| crystal | functional | remark | hopping barrier along the easiest diffusion direction [eV] |
|---|---|---|---|
| a single Mo adatom on one layer of pseudomorphic Ta on W(110) | RPBE | not checked against measurements; the added element's arrangement is assumed | 0.487 |